Calculated properties

BaSrMgWN4 [P21/m]
functional: DFT-r2SCAN
V/N: 16 Å³/atom

OsPtSb2Zr2(112) surface [P-4m2]
functional: DFT-r2SCAN
surface energy: 1.7 J/m^2